{"compound": "low-density a-InGaZnO4 (ρ = 5.53 g/cm³)", "system": "O atom (bonded to 1 In and 3 Zn; to 2 In and 2 Zn without the defect; 2.86 Å from the defect) at an O vacancy holding one H (charge -1; as H on metal; the missing O was bonded to 3 In and 1 Ga; nearest metals Ga at 2.0 Å, In at 2.2 Å, In at 2.3 Å, In at 2.7 Å and In at 3.0 Å)", "method": "DFT-r2SCAN", "remark": "such values missed their lab check; a learned potential made the glass; metals trap two of the electrons, and in HSE06 such forms are almost never as stable as charge +1", "¹⁷O C_Q [MHz]": 3.38, "quadrupolar asymmetry": 0.29}